r2SCAN meta-GGA gives substitutional Br on the B site in τ-boride Al3Co20B6 (substitution level 1/6) a substitution energy of 4.76 eV.

r2SCAN meta-GGA predicts that Cd substituting for In in Hf2Pd3In in P-3m1 (1 in 6) has a substitution energy of 0.38 eV.

DFT (PBEsol) predicts that substitutional W on the Mo site (6-fold site) in hexagonal Mo3C2Si in P6_3/mmc (substitution level 1/24) has a substitution energy of 0.20 eV.

OFR2 gives substitutional Hg on the Ga site in cubic titanium gallium oxide (Ti3Ga2O) in P4_132 (substitution level 1/8) (remark: doubtful: it includes the strain energy of another functional's geometry) a substitution energy of 1.14 eV.